DFT results

With SevenNet-l3i5+D3(BJ) (machine-learned potential), we obtain for TiSiO4 [F-43m] a longitudinal sound speed in the polycrystalline material of 8.612 km s⁻¹, a polycrystalline transverse sound velocity of 3.556 km s⁻¹ and a θD^el of 435.4 K.
With DFT (PBE), we obtain for Ni₁₃Dy₄C₄ [Cmmm] an atomic volume of 12.9 Å3/atom.
Calculations on ordered WS₀.₇₅Se₁.₂₅ [P3m1] with r2SCAN+D3(BJ) yield an atomic volume of 19.5 Å3/atom.
With MACE-MPA-0 (machine-learned potential), we obtain for NbHfCaKO₆ [F-43m] (remark: without LO-TO splitting) a highest-frequency Γ mode without LO–TO splitting of 860 cm-1.
With DFT (PBE), we obtain for B₃P₂Sb [P3m1] an atomic volume of 13.9 Å3/atom.
With r2SCAN meta-GGA, we obtain for a 2D sheet of ordered Sn₀.₅Ge₀.₅Bi₂Te₄ an IP of 5.16 eV.
With DFT (PBE), we obtain for ScGaAl2N4 [P-42m] a heat of formation of -1.14 eV atom⁻¹.
With PBE+U, we obtain for NiMn₃F₈ [P2/m] a highest spin magnetic moment among all atomic sites of 4.660 Bohr magnetons.